First-principles data

initially unpassivated nickel (111) surface with sulfur adsorbed to an areal density of 1.6 atoms/nm², reaction S(g) → S(surface), 0.62 nm² cell; RPBE//r2SCAN+rVV10 (remark: r2SCAN+rVV10 missed its lab check; its electronic state is in doubt); mean energy change of the reaction on going from zero to this coverage: -4.56 eV
OH-covered anatase TiO2(001) with 4.7 nm⁻² on-top OH, after one-for-one Br-for-OH exchange of 0.8 OH nm⁻², reaction OH(surface) + HBr(g) → Br(surface) + H2O(g), 1.28 nm² cell; r2SCAN+rVV10 (remark: not checked against measurements; a rebuilt layer, which a real surface needn't reach); mean energy change of the reaction on going from zero to this coverage: -0.10 eV